rubidium cobalt sulfide (Rb2Co3S4) (space group Fmmm, No. 69) by SevenNet-0 (machine-learned potential) => lowest zone-center optical phonon frequency (negative if imaginary) -57.34 1/cm
AuCu3-type Sn3La, +2.25% uniaxial strain along [001] by PBEsol => lowest zone-center optical phonon frequency (negative if imaginary) 53.79 1/cm